Simulation summary

We ran r²SCAN+D3(BJ)-ATM on the neutral point defect Va_Cu in orthorhombic CuPdMgO4 (space group Imma) (supercell of 28 atoms) (remark: doubtful: the moment doesn't fit the electron count, so bands are partly filled on this k-mesh) and found that its net spin moment of the cell is 1.5 μB and its largest spin moment on one atom is 0.748 μB.
We ran GGA-PBEsol on the point defect Na_Al in inverse Heusler AlCoMn2 (on 1 of 8 sublattice sites) (remark: doubtful: the moment doesn't fit the electron count, so bands are partly filled on this k-mesh) and found that its net spin moment of the cell is 14.22 μB and its largest spin moment on one atom is 2.584 μB.
We ran r²SCAN on a neutral Cu interstitial in Sr5Cu2O8 (space group I4/mmm) (45-atom cell) and found that its net spin moment of the cell is 1 μB and its largest spin moment on one atom is 0.479 μB.
We ran r²SCAN+rVV10 on the neutral point defect Va_Hf in orthorhombic AlPt2Hf2Sb (space group Fdd2) (supercell of 24 atoms) (remark: doubtful: the moment doesn't fit the electron count, so bands are partly filled on this k-mesh) and found that its net spin moment of the cell is 1.006 μB and its largest spin moment on one atom is 0.075 μB.
When the point defect P_N (site 1 of 3) in rhombohedral Cr2Hf3C2N3 (space group R3m) (on 1 of 12 sublattice sites) is calculated with r²SCAN (remark: doubtful), the net spin moment of the cell is 17.6 μB.
We ran AM05 on Sr substituting for La in LaInO3 (space group P63/mmc) (1 in 6) and found that its net spin moment of the cell is 0.986 μB and its largest spin moment on one atom is 0.081 μB.
We ran vdW-DF2 on the point defect Ag_Mg in tetragonal MgGeP2 (space group I-42d) (Ag doping level: 6.25%) (remark: doubtful: the moment doesn't fit the electron count, so bands are partly filled on this k-mesh) and found that its net spin moment of the cell is 0.745 μB and its largest spin moment on one atom is 0.094 μB.
We ran rVV10 on the point defect Zn_Bi (site 3 of 3) in monoclinic InBi3S6 (space group Cm) (on 1 of 9 sublattice sites) (remark: doubtful: the moment doesn't fit the electron count, so bands are partly filled on this k-mesh) and found that its net spin moment of the cell is 0.635 μB and its largest spin moment on one atom is 0.099 μB.
When the neutral point defect Va_Sr (site 1 of 4) in triclinic Zr4Sr4O11 (space group P1) (supercell of 38 atoms) is calculated with r²SCAN, the net spin moment of the cell is 2 μB and the largest spin moment on one atom is 0.054 μB.
We ran GGA-PBEsol on the point defect B_C (4-fold site) in orthorhombic Ca3C3Cl2 (space group Cmcm) (B doping level: 8.33%) (remark: doubtful) and found that its net spin moment of the cell is 0.333 μB and its largest spin moment on one atom is 0.029 μB.
We ran GGA-PBEsol on triclinic Ga10Mg2B3N3P12 (space group P1) (close dopant pair) (remark: doubtful) and found that its net spin moment of the cell is 0.240 μB and its largest spin moment on one atom is 0.040 μB.
We ran GGA-PBEsol on the point defect H_O (site 1 of 6) in triclinic Zr3Y4O12 (space group P-1) (on 1 of 24 sublattice sites) and found that its net spin moment of the cell is 1 μB and its largest spin moment on one atom is 0.166 μB.